Simulation summary

PBEsol on HSE06 geometries run on HfZrO4 [Pc], pair made of Y on the Hf site and Ti on the Hf site (Y_Hf–Ti_Hf), polar orthorhombic phase, Hf and Zr in alternate (001) planes, charge 0, spin 1/2, about C1 symmetry, nucleus: Ti with 7 O at 1.87 to 2.35 Å, part of the defect, 2.14 Å from the atom with the most spin (remark: transition-metal guests' couplings missed their lab check; a lower, rearranged state exists; much of the isotropic part may be the PAW potential's error; the orbital term is left out, and may be large) finished: isotropic ⁴⁷Ti hyperfine coupling a = 2.93 MHz